Calculated properties

SiC (silicon carbide) (space group F4̄3m, no. 216), Si-site Ga impurity at the Lomer edge dislocation with C core, Burgers vector 1/2⟨110⟩, line along ⟨110⟩, glide plane (001), core structure: 5/7 ring, one defect per 12.3 Å of line by HSE06 on r2SCAN geometries (remark: not checked against measurements; the crystal between the cell's cores is strongly sheared) -> most stable charge state at the dislocation core with the Fermi level at mid-gap -1 e, ground-state charge of the defect in bulk material away from the dislocation, EF at the middle of the band gap -1 e, (0/-1) transition level above the bulk valence band maximum for the defect in bulk material 0.25 eV
extra iridium atom in a low-density model of amorphous SiO₂, Fermi level in the centre of the gap by r²SCAN (remark: not checked against measurements; the glass is a bond-switching model) -> energetically favoured charge state 0.00 e
GaAs (gallium arsenide) (space group F4̄3m, no. 216), substitutional Bi on the As site at the Ga-core 30° Shockley partial, Burgers vector 1/6⟨112⟩, line along ⟨110⟩, glide plane (111), core structure: glide set, with its core atoms paired along the line, one defect per 16.0 Å of line by HSE06 on r2SCAN geometries (remark: not checked against measurements) -> most stable charge state at the dislocation core with the Fermi level at mid-gap 0.00 e, ground-state charge of the defect in bulk material away from the dislocation, EF at the middle of the band gap 0.00 e
ZnO (zinc oxide) (space group P6₃mc, no. 186), interstitial Cu atom at an edge-type threading dislocation (a-type), Burgers vector 1/3⟨11-20⟩, line along [0001], glide plane (1-100), core structure: 8 ring, one defect per 10.4 Å of line by HSE06 on r2SCAN geometries (remark: not checked against measurements) -> most stable charge state at the dislocation core with the Fermi level at mid-gap 1 e, ground-state charge of the defect in bulk material away from the dislocation, EF at the middle of the band gap 1 e
amorphous ZnSnO₃ with one added K atom, Fermi level in the centre of the gap by r²SCAN (remark: not checked against measurements; a learned potential made the glass) -> energetically favoured charge state 1 e
InP (indium phosphide) (space group F4̄3m, no. 216), In vacancy at the In-core Lomer dislocation, Burgers vector 1/2⟨110⟩, line along ⟨110⟩, glide plane (001), core structure: 5/7 ring, one defect per 16.7 Å of line by HSE06 on r2SCAN geometries (remark: not checked against measurements; the crystal between the cell's cores is strongly sheared; a neighbour fills the vacancy at the core or in the bulk) -> most stable charge state at the dislocation core with the Fermi level at mid-gap 1 e, ground-state charge of the defect in bulk material away from the dislocation, EF at the middle of the band gap 1 e, (+3/+1) transition level above the bulk valence band maximum for the defect in bulk material 0.39 eV, (+1/-3) transition level above the bulk valence band maximum for the defect in bulk material 1.08 eV
amorphous SnO₂ with one added Mg atom, Fermi level in the centre of the gap by HSE06 on r2SCAN geometries (remark: not checked against measurements; a learned potential made the glass) -> energetically favoured charge state 2 e
an extra Y atom in organosilicate glass (SiCOH) with CH2 as a quarter of its bridges, Fermi level at mid-gap by PBEsol on r2SCAN geometries (remark: not checked against measurements; the glass is a bond-switching model) -> energetically favoured charge state 1 e
amorphous SnO₂ with one added Co atom, Fermi level in the centre of the gap by r2SCAN+rVV10 on r2SCAN geometries (remark: not checked against measurements; a learned potential made the glass) -> energetically favoured charge state 2 e
amorphous GeSe with one added Mo atom, Fermi level in the centre of the gap by r2SCAN+rVV10 on r2SCAN geometries (remark: not checked against measurements; a learned potential made the glass; no lower charge was tried) -> energetically favoured charge state 0.00 e
amorphous Ga₂O₃ with one added Ca atom, Fermi level in the centre of the gap by HSE06 on r2SCAN geometries (remark: not checked against measurements; a learned potential made the glass) -> energetically favoured charge state 2 e
an extra Zn atom in amorphous ZrSiO4, Fermi level at mid-gap by HSE06 on r2SCAN geometries (remark: not checked against measurements; a learned potential made the glass) -> energetically favoured charge state 2 e
AlN (space group P63mc), Co on Al's site at the threading mixed (a+c) dislocation, Burgers vector 1/3⟨11-23⟩, line along [0001], glide plane (1-100), lowest core structure found, one defect per 10.0 Å of line by HSE06 on r2SCAN geometries (remark: not checked against measurements) -> most stable charge state at the dislocation core with the Fermi level at mid-gap -1 e, ground-state charge of the defect in bulk material away from the dislocation, EF at the middle of the band gap -1 e, ε(0/-1) − E_VBM,bulk at the core 2.50 eV, ε(-1/-2) − E_VBM,bulk at the core 3.74 eV, (+1/0) transition level above the bulk valence band maximum for the defect in bulk material 0.56 eV, (0/-1) transition level above the bulk valence band maximum for the defect in bulk material 2.11 eV
an extra Mo atom in amorphous TeO2, Fermi level at mid-gap by DD-PBE0 on r2SCAN geometries (remark: not checked against measurements; a learned potential made the glass; no lower charge was tried) -> energetically favoured charge state 0.00 e
Si (silicon) (space group Fd3̄m, no. 227), 90° Shockley partial dislocation with an V interstitial, Burgers vector 1/6⟨112⟩, line along ⟨110⟩, glide plane (111), core structure: glide set, with the double-period reconstruction, one defect per 15.4 Å of line by HSE06 on r2SCAN geometries (remark: not checked against measurements) -> most stable charge state at the dislocation core with the Fermi level at mid-gap 1 e, ground-state charge of the defect in bulk material away from the dislocation, EF at the middle of the band gap 1 e, ε(+2/+1) − E_VBM,bulk at the core 0.27 eV, (+2/+1) transition level above the bulk valence band maximum for the defect in bulk material 0.44 eV, (+1/0) transition level above the bulk valence band maximum for the defect in bulk material 1.00 eV
amorphous LaAlO₃ with one added Ga atom, Fermi level in the centre of the gap by PBEsol on r2SCAN geometries (remark: not checked against measurements; a learned potential made the glass) -> energetically favoured charge state 3 e